Simulation summary

BaF3 (space group R-3m, rhombohedral); r2SCAN shifted to the HSE06 gap; computed absorption onset energy minus bandgap: 0.02 eV; direct absorption onset at α = 10 μm⁻¹: 2.99 eV; direct absorption coefficient at 589 nm: 0.00 per μm; ideal solar cell efficiency for a 0.5 μm thick absorber with direct absorption only: 4.7 %
LaPdCuSn2 (space group P21/m); r2SCAN; magnitude of C_Q(Pd): 29.1 MHz; highest ν_NQR(Pd): 8.60 MHz; electric field gradient V_zz at Cu: -1.32 ×10²¹ V/m²; η_Q(Cu): 0.31; magnitude of C_Q(Cu): 7.02 MHz; highest ν_NQR(Cu): 3.56 MHz
Pt3Si4 (space group C2/m, monoclinic); r2SCAN; d_NN(Pt–Si): 2.39 Å
Ga3CuHf2 (space group R-3m, rhombohedral); r2SCAN; ε″ (interband, 3 eV): 18; ε″ (interband, 5 eV): 14
MnLi3H7 (space group Cm, monoclinic); r2SCAN; d_NN(Mn–H): 1.56 Å; d_NN(Li–H): 1.82 Å
potassium tetrahydridozincate (space group Pnma, orthorhombic); HSE06; computed smallest valence-to-conduction band separation at the same k-point: 5.31 eV; computed band gap with SOC: 5.26 eV
AuK3H2 (space group P21/m, monoclinic); r2SCAN + SOC; spin splitting ΔE_VB: 0.00 meV; spin-splitting coefficient α_VB: 0.00 eV Å; spin splitting of the conduction band: 0.00 meV; SOC-induced spin-splitting parameter α (conduction band): 0.00 eV Å
Zn4ScBa3 (space group P4/mmm, tetragonal); r2SCAN; shortest Zn–Zn bond length: 2.61 Å; d_NN(Sc–Zn): 2.99 Å; d_NN(Ba–Zn): 3.43 Å
Co2Pd (space group P-3m1); r2SCAN; d ln μ/d ln V of the magnetic moment μ: 0.38; modulus of hydrostatic compression: 204 GPa
CuNb4Si (space group P4/mcc, tetragonal); r2SCAN; lightness (L*): 81; a* value: 0.00; yellowness (b*): 5; C*_ab: 5
Pd3Ir2 (space group R-3m, rhombohedral); r2SCAN; average Bader volume of Ir: 14.6 Å3; average Bader volume of Pd: 14.5 Å3
PdPtCuGa (space group F-43m); r2SCAN; ω_p: 6.97 eV; rms electron group velocity at E_F: 8.02 ×10⁵ m/s; ρ_0λ product: 8.73 ×10⁻¹⁶ Ω m²